We ran PET-OMAD-S (machine-learned potential) on TiPtSiGe (Pmn21) and found that its lowest optical-branch frequency at the BZ center (negative for an imaginary mode) is 84.21 cm-1.
We ran GGA-PBE on In3Ga2P3As2 (Imm2) and found that its lowest optical-branch frequency at the BZ center (negative for an imaginary mode) is 42.64 cm-1.
We ran PET-OMat-S (machine-learned potential) on PtNiCu2 (C2/m) and found that its lowest optical-branch frequency at the BZ center (negative for an imaginary mode) is 105.6 cm-1.
We ran PET-OMat-S (machine-learned potential) on NbCr3C4 (C2/m) and found that its lowest optical-branch frequency at the BZ center (negative for an imaginary mode) is -65.60 cm-1.
We ran PET-OMat-S (machine-learned potential) on TaSiC2 (R3m) and found that its lowest optical-branch frequency at the BZ center (negative for an imaginary mode) is 143.6 cm-1.
When Au2CuSn3 (R-3c) is calculated with PET-OMAD-S (machine-learned potential), the lowest optical-branch frequency at the BZ center (negative for an imaginary mode) is 50.64 cm-1.
When HfNiGeSi (Pmn21) is calculated with MACE-MPA-0 (machine-learned potential), the lowest optical-branch frequency at the BZ center (negative for an imaginary mode) is 54.93 cm-1.
When Mn2ZnAl (P4/mmm) is calculated with PET-OMat-S (machine-learned potential), the lowest optical-branch frequency at the BZ center (negative for an imaginary mode) is 162.1 cm-1.